Task: estimate the QSGW with the vertex result for Zn₂MoO₄(TeO₃) [P2₁] (on the r2SCAN structure).
Answer: calculated smallest direct gap 6.40 eV